Computed values

The (11-20) surface of CoPdNi (space group P3m1) (6.5 Å film) was studied in PBEsol, where its mean nearest-neighbour distance equals 2.395 angstrom, its height difference between the highest and lowest nuclei in the film equals 5.409 angstrom and its minimum interatomic distance equals 2.315 angstrom.
Within PBE, the (11-20) facet of FeCoNi (space group P3m1) (5.0 Å film) is found to have an E_vac − EF of 4.31 eV.
A neutral B vacancy in RuB2 (space group Pmmn) (24-atom cell, Ru-rich) was studied in r2SCAN, where its formation energy E_f equals 0.75 eV.
Within LDA, MoSeTe (space group P-3m1) (remark: doubtful: it includes the strain energy of another functional's geometry) is found to have a formation energy per atom of -0.49 eV per atom.
Within PBE, the (010) facet of Nb3CN2 (space group Immm) (4.4 Å film) is found to have an E_vac − EF of 3.16 eV.
Within PBE, a neutral vacancy on the Na sublattice in NaLiNb2O6 (space group R3) (40-atom cell, from the pure elements) is found to have a formation energy E_f of 4.39 eV.
The (100) surface of CeCu2Ge2 (space group I4/mmm) (4.1 Å film) was studied in PBEsol, where its net spin moment equals 0.16 Bohr magnetons per atom.
Within PBEsol, BaSrZrMnO6 (space group Pmmm) (remark: not the ground state; doubtful: it includes the strain energy of another functional's geometry) is found to have a formation energy per atom of -2.84 eV per atom.
Within PBE, the (10-10) facet of Sn3SSe2 (space group P-3m1) (14.4 Å film) is found to have a valence band maximum below the vacuum level of 4.40 eV.
The (11-20) facet of LiCuCl2 (space group P3m1) (7.8 Å film) was studied in PBE, where its calculated lowest direct band-gap energy E_dir equals 2.408 eV.
Within LAK, the (010) facet of In2GaAlAs4 (space group Cm) (8.4 Å film) (remark: doubtful: it includes the strain energy of another functional's geometry) is found to have a surface energy per unit area of 0.64 J m⁻².
Within WC, alpha-MoSi2 (space group I4/mmm) is found to have a near-Fermi-level density of states (DOS, window half-width ≈ 0.2 eV) of 0.088 states/eV per atom.
Within r2SCAN, a W dopant on a Zr site in Hf2Zr2CN3 (space group R-3m) (1 in 8) is found to have a substitution energy of 3.98 eV.
The (11-20) facet of HfTa (space group R-3m) (9.1 Å film) was studied in r2SCAN, where its E_vac − EF equals 3.30 eV.
The (001) facet of CaBi2 (space group Cmcm) (9.0 Å film) was studied in r2SCAN+D3(BJ), where its calculated bandgap equals 0.00 eV. Experimentally, bulk CaBi2 (Cmcm) has a band gap of 0 eV (a metal, no gap).
Within r2SCAN+D3(BJ), a sheet of alpha-PtO2 (space group P-3m1) (2 layers) is found to have a cleavage energy of 0.49 J m⁻².
The (10-10) surface of BaSr2O3 (space group P-3m1) (9.6 Å film) was studied in HSE06@PBE, where its calculated bandgap equals 1.81 eV.
Within LDA, a Cu dopant on a Hg site (next to 1 S and 3 Te) in Hg2STe (space group R3m) (1 in 14) is found to have a near-Fermi-level density of states (DOS, window half-width ≈ 0.4 eV) of 0.159 states/eV per atom.
Within LDA, the (001) facet of alpha-cristobalite silica (7.1 Å film) is found to have a valence band maximum below the vacuum level of 8.37 eV. In experiments on SiO2 (amorphous), the ionisation energy is 9.4 eV.
Within PBE, Ge substituting for Al (site 1 of 2) in ScAl3 (space group P4/mmm) (under -1.5% of biaxial strain in the (001) plane, 4.17% Ge) is found to have a lattice constant a of 4.044 angstrom, a c-axis lattice parameter of 4.145 angstrom, a doped-site bond distance d_avg, averaged over the 12 nearest neighbours of 2.892 angstrom and a relative change in volume per atom of 0.315 %.
Within PBE+D3(BJ), vanadium diselenide (space group P-3m1) (under +1.5% of biaxial strain in the (0001) plane) is found to have a lattice constant a of 3.342 angstrom and a c-axis lattice parameter of 5.913 angstrom. Measurements on unstrained VSe2 (1T, P-3m1) find a = 3.36, c = 6.09 Å.
A nanosheet of Sb4Se3Te3 (space group C2/m) (1 layer) was studied in r2SCAN+D3(BJ), where its mean nearest-neighbour distance equals 2.884 angstrom, its distance between the outermost atomic planes equals 7.246 angstrom, its lattice constant a equals 4.140 angstrom and its b equals 7.164 angstrom.
Within AM05, Nb substituting for Mo in C15 ZrMo2 (space group Fd-3m) (25% Nb) is found to have a near-Fermi-level density of states (DOS, window half-width ≈ 0.4 eV) of 0.790 states/eV per atom.
CdMgGa4O8 (space group F-43m) was studied in PBEsol, where its average volume per atom equals 11.0 Å3/atom.